First-principles data

With HSE06 on r2SCAN geometries, we obtain for an O atom (bonded to 1 In and 2 Ga; 3.30 Å from the defect) at an O vacancy (charge 0; the missing O was bonded to 1 In and 2 Ga; nearest metals Ga at 1.6 Å, Ga at 1.6 Å, In at 2.9 Å, Ga at 3.1 Å and Zn at 3.1 Å) in amorphous InGaZnO_x (In/Ga/Zn molar ratio 1/2/1) (remark: such values missed their lab check; a learned potential made the glass) a ¹⁷O quadrupolar coupling constant C_Q of 6.25 MHz. With LAK on r2SCAN geometries, we obtain for an O atom (bonded to 1 In and 2 Ga; 2.86 Å from the defect) at an O vacancy holding one H (charge +1; as H on metal; the missing O was bonded to 2 In and 1 Ga; nearest metals Ga at 1.9 Å, In at 2.1 Å, In at 2.7 Å, In at 3.3 Å and In at 3.5 Å) in a-In-Ga-O (cation ratio In:Ga = 2:1) (remark: such values missed their lab check; a learned potential made the glass) a ¹⁷O quadrupolar coupling constant C_Q of 4.61 MHz.